crystal, case, functional, remark, intensity-weighted ⟨ν̃_harm⟩ [cm^-1], harmonic frequency ω of the deuterated analog (D for H) [cm^-1]
α-cristobalite SiO2(101) with 4.9 single silanols per nm², "band of the Si-O stretch of OH bonded to Si (mixed with the bend of OH bonded to Si; motion of the slab's own bonds; 8 modes per cell) at the reacting site before the step O-H* + SiPh(OMe)3 → O-SiPh(OMe)2* + MeOH, 1.6 nm² cell", r2SCAN+rVV10, such values missed their lab check in r2SCAN+rVV10, 919, 872